First-principles data

An O vacancy holding two H (charge +1; as two H on metals; the missing O was bonded to 1 In and 3 Zn; nearest metals Zn at 1.8 Å, In at 2.0 Å, Zn at 2.1 Å, Zn at 3.0 Å and Zn at 3.1 Å) in InGaZnO$_4$ in a low-density amorphous state at 4.75 g/cm³ was studied in HSE06 on r2SCAN geometries (remark: not checked against measurements; a learned potential made the glass; the structure isn't a minimum in HSE06; this form is never the stable one in HSE06), where its standard deviation of the whole ESR pattern from In, Ga and H hyperfine splittings equals 27.9 mT, its standard deviation of the whole ESR pattern from In, Ga and H hyperfine splittings (without the nucleus that adds most) equals 19.8 mT and its participation ratio of the spin (as a share of a cell of about 170 atoms) equals 0.023.